* wurtzite AlN (P63mc), As on Al's site, net spin 1 μB at charge -3 and 0 μB at charge -4: DD-r²SCAN (remark: one charge is never the lowest (negative U); an unsure charge correction; such values missed their lab check) relaxation energy (charge -3, from the geometry of charge -4) 0.89 eV, Huang Rhys factor (charge -3, from the geometry of charge -4) 17, effective phonon energy (charge -3, along the -3/-4 configuration coordinate) 45 meV, relaxation energy (charge -4, from the geometry of charge -3) 0.99 eV, Huang Rhys factor (charge -4, from the geometry of charge -3) 19, effective phonon energy (charge -4, along the -3/-4 configuration coordinate) 47 meV